Computed values

Compound  System  Method  Remark  Result
amorphous In-Zn oxide (In:Zn = 1:2)  O atom (bonded to 2 In and 2 Zn; 2.82 Å from the defect) at interstitial H (charge -1; as H on metal; nearest metals Zn at 1.7 Å, Zn at 1.7 Å, Zn at 1.8 Å, Zn at 2.8 Å and In at 3.2 Å)  HSE06 on r2SCAN geometries  such values missed their lab check; a learned potential made the glass; it may ionize in a larger cell; usually not the lowest form at this charge  electric quadrupole coupling constant C_Q of the O-17 nucleus 1.94 MHz
amorphous InGaZnO$_4$  O atom (bonded to 1 Ga and 2 Zn at 1.80 to 1.95 Å), quenched, defect-free, sample ID 2  r2SCAN with semicore states  such values missed their lab check; a learned potential made the glass  electric quadrupole coupling constant C_Q of the O-17 nucleus 4.99 MHz
amorphous In-Ga-Zn-O (In:Ga:Zn = 2:3:1)  O atom (bonded to 2 Ga and 1 Zn; to 1 In, 2 Ga and 1 Zn without the defect; 3.45 Å from the defect) at interstitial H (charge +1; as a hydroxyl; nearest metals Ga at 2.6 Å, Zn at 2.6 Å, Ga at 2.6 Å, Ga at 2.9 Å and Ga at 3.3 Å)  LAK on r2SCAN geometries  such values missed their lab check; a learned potential made the glass  electric quadrupole coupling constant C_Q of the O-17 nucleus 4.80 MHz
a-In-Ga-O (cation ratio In:Ga = 1:2)  O atom (bonded to 1 In and 2 Ga; to 2 In and 1 Ga without the defect; 2.50 Å from the defect) at an O vacancy holding two H (charge 0; as two H on metals; the missing O was bonded to 1 In and 2 Ga; nearest metals Ga at 1.9 Å, In at 2.4 Å, In at 3.1 Å, Ga at 3.3 Å and Ga at 3.4 Å)  LAK on r2SCAN geometries  such values missed their lab check; a learned potential made the glass; includes a lasting rearrangement of the glass  electric quadrupole coupling constant C_Q of the O-17 nucleus 3.37 MHz
amorphous In-Ga-Zn oxide (In:Ga:Zn = 2:2:1)  O atom (bonded to 3 In; 2.62 Å from the defect) at interstitial H (charge -1; as H on metal; nearest metals In at 1.8 Å, In at 1.9 Å, Ga at 2.7 Å, Ga at 3.2 Å and In at 3.4 Å)  r2SCAN  such values missed their lab check; a learned potential made the glass; usually not the lowest form at this charge  electric quadrupole coupling constant C_Q of the O-17 nucleus 5.21 MHz; asymmetry parameter of the nuclear quadrupole interaction 0.19
amorphous In-Ga-Zn-O (In:Ga:Zn = 10:1:1)  O atom (bonded to 4 In; 3.06 Å from the defect) at an O vacancy (charge +2; the missing O was bonded to 3 In and 1 Zn; nearest metals In at 2.5 Å, In at 2.5 Å, In at 2.6 Å, Zn at 2.7 Å and In at 3.3 Å)  HSE06 on r2SCAN geometries  such values missed their lab check; a learned potential made the glass  electric quadrupole coupling constant C_Q of the O-17 nucleus -2.48 MHz
a-In-Zn-O (cation ratio In:Zn = 1:5)  O atom (of a hydroxyl; neighbours Zn at 1.96 Å (which has 4 O), Zn at 1.97 Å (4 O); H at 0.967 Å; 0.97 Å from the defect) at interstitial H (charge -1; as a hydroxyl; nearest metals Zn at 2.4 Å, Zn at 2.4 Å, Zn at 2.6 Å, Zn at 2.8 Å and Zn at 2.9 Å)  HSE06 on r2SCAN geometries  such values missed their lab check; a learned potential made the glass; it may ionize in a larger cell; metals trap two of the electrons, and in HSE06 such forms are almost never as stable as charge +1; includes a lasting rearrangement of the glass  electric quadrupole coupling constant C_Q of the O-17 nucleus -7.04 MHz; asymmetry parameter of the nuclear quadrupole interaction 0.33
amorphous In-Ga-Zn-O (In:Ga:Zn = 1:2:1)  O atom (bonded to 2 Ga and 1 Zn at 1.87 to 1.91 Å), quenched, defect-free, sample ID 2  r2SCAN with semicore states  such values missed their lab check; a learned potential made the glass  electric quadrupole coupling constant C_Q of the O-17 nucleus 5.31 MHz
a-In-Zn-O (cation ratio In:Zn = 2:1)  O atom (bonded to 1 In and 2 Zn; to 1 In and 3 Zn without the defect; 2.89 Å from the defect) at interstitial H (charge +1; as a hydroxyl; nearest metals In at 2.6 Å, In at 2.6 Å, Zn at 2.7 Å, Zn at 2.8 Å and Zn at 3.0 Å)  HSE06 on r2SCAN geometries  such values missed their lab check; a learned potential made the glass; includes a lasting rearrangement of the glass  electric quadrupole coupling constant C_Q of the O-17 nucleus 4.18 MHz
amorphous In-Ga oxide (In:Ga = 1:1)  O atom (bonded to 2 In and 1 Ga at 1.83 to 2.13 Å), defect-free, quenched sample 2  r2SCAN with semicore states  such values missed their lab check; a learned potential made the glass  electric quadrupole coupling constant C_Q of the O-17 nucleus 5.55 MHz
amorphous In-Ga-Zn-O (In:Ga:Zn = 1:1:4)  O atom (neighbours Zn at 1.89 Å (which has 4 O), Zn at 1.92 Å (4 O), Zn at 1.94 Å (4 O); 2.44 Å from the defect) at interstitial H (charge -1; as H on metal; nearest metals Zn at 1.7 Å, Zn at 1.8 Å, Zn at 2.4 Å, Zn at 2.6 Å and Zn at 2.6 Å)  LAK on r2SCAN geometries  such values missed their lab check; a learned potential made the glass; usually not the lowest form at this charge  electric quadrupole coupling constant C_Q of the O-17 nucleus 4.11 MHz; asymmetry parameter of the nuclear quadrupole interaction 0.30
amorphous In-Ga-Zn oxide (In:Ga:Zn = 1:3:6)  O atom (bonded to 1 In and 3 Zn; to 4 Zn without the defect; 3.84 Å from the defect) at interstitial H (charge +1; as a hydroxyl; nearest metals Zn at 2.5 Å, Zn at 2.5 Å, In at 2.7 Å, Ga at 2.9 Å and Zn at 3.0 Å)  r2SCAN  such values missed their lab check; a learned potential made the glass; the structure isn't a minimum in HSE06  electric quadrupole coupling constant C_Q of the O-17 nucleus 2.28 MHz; asymmetry parameter of the nuclear quadrupole interaction 0.78
amorphous Ga-Zn oxide (Ga:Zn = 1:1)  O atom (bonded to 1 Ga and 3 Zn; to 1 Ga and 2 Zn without the defect; 3.81 Å from the defect) at an O vacancy holding one H (charge -1; as H on metal; the missing O was bonded to 2 Ga and 2 Zn; nearest metals Ga at 1.3 Å, Zn at 1.8 Å, Zn at 2.1 Å, Zn at 3.2 Å and Zn at 3.4 Å)  r2SCAN  such values missed their lab check; a learned potential made the glass; metals trap two of the electrons, and in HSE06 such forms are almost never as stable as charge +1  electric quadrupole coupling constant C_Q of the O-17 nucleus 2.13 MHz; asymmetry parameter of the nuclear quadrupole interaction 0.62
amorphous In-Ga-Zn-O (In:Ga:Zn = 4:2:3)  O atom (bonded to 1 In and 2 Zn; 3.23 Å from the defect) at an O vacancy holding one H (charge +1; as H on metal; the missing O was bonded to 2 In and 2 Zn; nearest metals Zn at 1.8 Å, Zn at 1.9 Å, In at 2.0 Å, In at 2.6 Å and In at 3.7 Å)  r2SCAN  such values missed their lab check; a learned potential made the glass  electric quadrupole coupling constant C_Q of the O-17 nucleus 5.54 MHz; asymmetry parameter of the nuclear quadrupole interaction 0.39
amorphous In-Ga-Zn oxide (In:Ga:Zn = 1:1:2)  O atom (bonded to 1 In, 1 Ga and 2 Zn; 2.80 Å from the defect) at an O vacancy holding one H (charge -1; as H on metal; the missing O was bonded to 2 Ga and 1 Zn; nearest metals Ga at 1.6 Å, Zn at 2.0 Å, In at 3.0 Å, Zn at 3.2 Å and Zn at 3.4 Å)  HSE06 on r2SCAN geometries  such values missed their lab check; a learned potential made the glass; it may ionize in a larger cell; metals trap two of the electrons, and in HSE06 such forms are almost never as stable as charge +1; includes a lasting rearrangement of the glass  electric quadrupole coupling constant C_Q of the O-17 nucleus 2.29 MHz
a-Ga-Zn-O (cation ratio Ga:Zn = 5:1)  O atom (bonded to 3 Ga; 2.86 Å from the defect) (the higher in coupling of 2 such) at interstitial H (charge +1; as a hydroxyl; nearest metals Ga at 2.4 Å, Ga at 2.6 Å, Ga at 2.6 Å, Ga at 2.8 Å and Ga at 3.4 Å)  LAK on r2SCAN geometries  such values missed their lab check; a learned potential made the glass; includes a lasting rearrangement of the glass  electric quadrupole coupling constant C_Q of the O-17 nucleus 5.96 MHz
amorphous In-Ga-Zn-O (In:Ga:Zn = 3:1:1)  O atom (bonded to 3 In at 2.07 to 2.13 Å), quenched, defect-free, sample ID 1  LAK on r2SCAN geometries  such values missed their lab check; a learned potential made the glass  electric quadrupole coupling constant C_Q of the O-17 nucleus -3.40 MHz
amorphous In-Ga-Zn-O (In:Ga:Zn = 5:1:6)  O atom (bonded to 1 In, 1 Ga and 1 Zn; 2.50 Å from the defect) at an O vacancy holding one H (charge -1; as H on metal; the missing O was bonded to 1 In, 1 Ga and 1 Zn; nearest metals Ga at 1.6 Å, In at 2.2 Å, Zn at 2.9 Å, In at 3.3 Å and In at 3.5 Å)  r2SCAN  such values missed their lab check; a learned potential made the glass; it may ionize in a larger cell; metals trap two of the electrons, and in HSE06 such forms are almost never as stable as charge +1  electric quadrupole coupling constant C_Q of the O-17 nucleus 4.96 MHz; asymmetry parameter of the nuclear quadrupole interaction 0.07
amorphous Ga-Zn oxide (Ga:Zn = 1:2)  O atom (bonded to 1 Ga and 2 Zn; 3.43 Å from the defect) at an O vacancy holding two H (charge +2; as one H on metal and a hydroxyl; the missing O was bonded to 1 Ga and 3 Zn; nearest metals Ga at 1.9 Å, Zn at 1.9 Å, Zn at 2.1 Å, Zn at 2.8 Å and Zn at 3.3 Å)  HSE06 on r2SCAN geometries  such values missed their lab check; a learned potential made the glass; the sign means little, as η is near 1  electric quadrupole coupling constant C_Q of the O-17 nucleus -4.51 MHz
a-In-Zn-O (cation ratio In:Zn = 5:1)  O atom (bonded to 3 In; 3.23 Å from the defect) at an O vacancy (charge +2; the missing O was bonded to 3 In; nearest metals In at 2.0 Å, In at 2.3 Å, In at 2.7 Å, In at 3.2 Å and In at 3.3 Å)  r2SCAN  such values missed their lab check; a learned potential made the glass  electric quadrupole coupling constant C_Q of the O-17 nucleus 5.73 MHz; asymmetry parameter of the nuclear quadrupole interaction 0.86
amorphous In-Ga-Zn-O (In:Ga:Zn = 1:4:1)  O atom (neighbours Ga at 1.83 Å (which has 4 O), Ga at 1.87 Å (4 O), Ga at 2.02 Å (6 O); 3.39 Å from the defect) at an O vacancy (charge +2; the missing O was bonded to 1 In and 2 Ga; nearest metals Ga at 2.6 Å, In at 2.7 Å, Ga at 3.1 Å, Ga at 3.3 Å and Zn at 3.4 Å)  r2SCAN  such values missed their lab check; a learned potential made the glass; includes a lasting rearrangement of the glass; the sign means little, as η is near 1  electric quadrupole coupling constant C_Q of the O-17 nucleus -3.45 MHz; asymmetry parameter of the nuclear quadrupole interaction 0.91
amorphous In-Ga-Zn-O (In:Ga:Zn = 2:1:1)  O atom (bonded to 1 In, 1 Ga and 1 Zn at 1.83 to 2.12 Å), quenched, defect-free, sample ID 2  r2SCAN with semicore states  such values missed their lab check; a learned potential made the glass  electric quadrupole coupling constant C_Q of the O-17 nucleus 4.96 MHz
amorphous In-Zn oxide (In:Zn = 1:1)  O atom (bonded to 2 In and 2 Zn; 2.79 Å from the defect) at interstitial H (charge +1; as a hydroxyl; nearest metals Zn at 2.3 Å, Zn at 2.5 Å, In at 2.7 Å, Zn at 2.7 Å and In at 2.9 Å)  HSE06 on r2SCAN geometries  such values missed their lab check; a learned potential made the glass; includes a lasting rearrangement of the glass  electric quadrupole coupling constant C_Q of the O-17 nucleus 3.08 MHz
amorphous In$_2$O$_3$  O atom (bonded to 4 In; 2.63 Å from the defect) at an O vacancy (charge +2; the missing O was bonded to 4 In; nearest metals In at 2.0 Å, In at 2.4 Å, In at 2.5 Å, In at 2.7 Å and In at 3.2 Å)  LAK on r2SCAN geometries  such values missed their lab check; a learned potential made the glass; includes a lasting rearrangement of the glass  electric quadrupole coupling constant C_Q of the O-17 nucleus 1.97 MHz
amorphous In-Ga-Zn-O (In:Ga:Zn = 1:3:2)  O atom (bonded to 3 Ga at 1.86 to 1.90 Å), quenched, defect-free, sample ID 3  LAK on r2SCAN geometries  such values missed their lab check; a learned potential made the glass  electric quadrupole coupling constant C_Q of the O-17 nucleus 5.59 MHz
a-In-Ga-O (cation ratio In:Ga = 3:1)  O atom (bonded to 2 In and 1 Ga; to 3 In and 1 Ga without the defect; 1.84 Å from the defect) at interstitial H (charge +1; as a hydroxyl; nearest metals In at 2.4 Å, Ga at 2.7 Å, In at 2.7 Å, In at 2.8 Å and In at 2.9 Å)  HSE06 on r2SCAN geometries  such values missed their lab check; a learned potential made the glass  electric quadrupole coupling constant C_Q of the O-17 nucleus -3.86 MHz
a-In-Zn-O (cation ratio In:Zn = 1:3)  O atom (bonded to 4 Zn; 1.65 Å from the defect) at interstitial H (charge +1; as a hydroxyl; nearest metals Zn at 2.3 Å, Zn at 2.4 Å, Zn at 2.4 Å, Zn at 2.6 Å and Zn at 2.6 Å)  HSE06 on r2SCAN geometries  such values missed their lab check; a learned potential made the glass  electric quadrupole coupling constant C_Q of the O-17 nucleus 1.64 MHz
amorphous In-Ga-Zn oxide (In:Ga:Zn = 4:1:1)  O atom (bonded to 3 In and 1 Zn; 3.28 Å from the defect) at an O vacancy holding one H (charge +1; as H on metal; the missing O was bonded to 2 In, 1 Ga and 1 Zn; nearest metals In at 2.1 Å, Ga at 2.1 Å, In at 2.2 Å, Zn at 2.4 Å and Zn at 3.4 Å)  LAK on r2SCAN geometries  such values missed their lab check; a learned potential made the glass  electric quadrupole coupling constant C_Q of the O-17 nucleus 1.92 MHz
a-Ga-Zn-O (cation ratio Ga:Zn = 1:5)  O atom (bonded to 2 Ga and 1 Zn; 2.81 Å from the defect) at an O vacancy holding two H (charge 0; as two H on metals; the missing O was bonded to 4 Zn; nearest metals Zn at 1.7 Å, Zn at 1.8 Å, Zn at 2.8 Å, Zn at 2.9 Å and Zn at 3.7 Å)  LAK on r2SCAN geometries  such values missed their lab check; a learned potential made the glass; the sign means little, as η is near 1  electric quadrupole coupling constant C_Q of the O-17 nucleus -4.56 MHz